First-principles data

When β-Zn(OH)Cl is calculated with r²SCAN+rVV10, the hole self-trapping energy is 0.59 eV and the depth of the self-trapped hole's level is 2.29 eV. When Cu1 O2 Tm1 (P6_3/mmc) is calculated with r2SCAN, the hole self-trapping energy is 0.09 eV and the depth of the self-trapped hole's level is 0.76 eV.